{"formula": "ordered Ta0.5Nb0.5Co", "sg": "P21/m", "xc": "DFT (LDA)", "density of states within about 0.2 eV of the Fermi level [states/eV per atom]": 0.659}
{"formula": "HfTaNb2C4", "sg": "R3m", "case": "(11-20) surface plane, d_slab = 4.8 Å", "xc": "DFT-PBEsol", "density of states within about 0.2 eV of the Fermi level [states/eV per atom]": 0.611}
{"formula": "Ti6In2N", "case": "(111)-oriented slab, thickness: approx. 10 Å, indexing: ordered cell", "xc": "DFT-r2SCAN", "density of states within about 0.2 eV of the Fermi level [states/eV per atom]": 1.199}
{"formula": "Co2Pd", "sg": "P-62m", "xc": "DFT-HSE06", "remark": "doubtful: the cells may be in different spin or electronic states, so their differences needn't come from the stated change", "density of states within about 0.2 eV of the Fermi level [states/eV per atom]": 0.356, "spin polarisation near the Fermi level [%]": -39.14, "largest spin moment on one atom [μB]": 2.181}
{"formula": "Ta4VMo", "case": "(110) film, about 9 Å thick", "xc": "DFT-HSE06", "density of states within about 0.2 eV of the Fermi level [states/eV per atom]": 0.746}
{"formula": "ZrIn2Al", "sg": "I4/mmm", "case": "(100) surface plane, d_slab = 4.1 Å", "xc": "DFT-HSE06", "remark": "doubtful", "density of states within about 0.2 eV of the Fermi level [states/eV per atom]": 0.574}
{"formula": "Rh2NiAl4", "sg": "R-3m", "case": "(0001) surface plane, d_slab = 13.3 Å", "xc": "DFT-r2SCAN", "density of states within about 0.2 eV of the Fermi level [states/eV per atom]": 0.333}
{"formula": "Ag4CuIn", "sg": "Amm2", "xc": "DFT-HSE06", "density of states within about 0.2 eV of the Fermi level [states/eV per atom]": 0.236}
{"formula": "Mo2C", "sg": "R-3m", "case": "(11-20) surface, 8.9 Å film", "xc": "HISS", "density of states within about 0.2 eV of the Fermi level [states/eV per atom]": 0.492}
{"formula": "CoCu4", "sg": "R-3m", "case": "(0001) surface, 10.3 Å film", "xc": "DFT-PBEsol", "density of states within about 0.2 eV of the Fermi level [states/eV per atom]": 0.555, "spin polarisation near the Fermi level [%]": -36.16, "largest spin moment on one atom [μB]": 1.526}
{"formula": "Ca5PdAg4", "sg": "P4/mmm", "case": "(101) surface plane, d_slab = 7.1 Å", "xc": "DFT-PBEsol", "density of states within about 0.2 eV of the Fermi level [states/eV per atom]": 0.469}
{"formula": "LaZn2In", "sg": "Pmma", "case": "(001) surface plane, d_slab = 15.3 Å", "xc": "DFT-HSE06", "density of states within about 0.2 eV of the Fermi level [states/eV per atom]": 0.407}
{"formula": "Rh2Ni", "sg": "P-3m1", "xc": "DFT-PBEsol", "density of states within about 0.2 eV of the Fermi level [states/eV per atom]": 1.553, "spin polarisation near the Fermi level [%]": -21.84, "shear modulus (Hill average) [GPa]": 144.2, "Young's modulus (Hill average) [GPa]": 366.3, "elastic constant C11 [GPa]": 492.6, "elastic constant C12 [GPa]": 176.9}
{"formula": "Sc5Pt4Zn", "sg": "P4/mmm", "xc": "mBEEF", "density of states within about 0.2 eV of the Fermi level [states/eV per atom]": 0.506}
{"formula": "Co4AgAl5", "sg": "P4/mmm", "case": "(110) surface plane, d_slab = 6.0 Å", "xc": "SG4", "density of states within about 0.2 eV of the Fermi level [states/eV per atom]": 0.804}
{"formula": "La3AuGa3Ge2", "sg": "P-62m", "case": "(10-10) surface plane, d_slab = 6.3 Å", "xc": "DFT-PBEsol", "density of states within about 0.2 eV of the Fermi level [states/eV per atom]": 0.423}
{"formula": "SrMgAu", "sg": "Pnma", "case": "(001) surface plane, d_slab = 13.4 Å", "xc": "DFT (LDA)", "remark": "doubtful", "density of states within about 0.2 eV of the Fermi level [states/eV per atom]": 0.591}
{"formula": "Au8Ag", "sg": "I4/mmm", "case": "(110) surface plane, d_slab = 18.3 Å", "xc": "DFT-HSE06", "remark": "doubtful", "density of states within about 0.2 eV of the Fermi level [states/eV per atom]": 0.215}
{"formula": "LaInAl", "sg": "P-6m2", "case": "(11-20) surface plane, d_slab = 11.9 Å", "xc": "vdW-DF3-opt1", "density of states within about 0.2 eV of the Fermi level [states/eV per atom]": 0.715}
{"formula": "PtAgCu5Al", "sg": "R3m", "case": "(11-20) surface plane, d_slab = 4.2 Å", "xc": "DFT-r2SCAN", "remark": "doubtful", "density of states within about 0.2 eV of the Fermi level [states/eV per atom]": 0.397}
{"formula": "Pd3Ni", "sg": "I4/mmm", "case": "(100) surface plane, d_slab = 5.7 Å", "xc": "DFT-HSE06", "remark": "doubtful: the cells may be in different spin or electronic states, so their differences needn't come from the stated change", "density of states within about 0.2 eV of the Fermi level [states/eV per atom]": 0.341, "spin polarisation near the Fermi level [%]": -39.80, "largest spin moment on one atom [μB]": 1.547}
{"formula": "Sc2Cu2Zn", "sg": "P4/mbm", "xc": "DFT-PBEsol", "density of states within about 0.2 eV of the Fermi level [states/eV per atom]": 0.925}
{"formula": "W3GeSi5", "case": "(110) film, about 9 Å thick, with Pd for the outermost Ge", "xc": "DFT-HSE06", "density of states within about 0.2 eV of the Fermi level [states/eV per atom]": 0.333}
{"formula": "Ti3NbC2N2", "sg": "R3m", "xc": "DFT-HSE06", "density of states within about 0.2 eV of the Fermi level [states/eV per atom]": 0.302}